Simulation summary

cesium potassium bromide (CsKBr$_{2}$) (P4/mmm); GGA-PBE (remark: doubtful: the cell and its end members may not have kept one structure); ΔE$_{mix}$ vs. Pm-3m KBr and Pm-3m CsBr: 25.06 meV/atom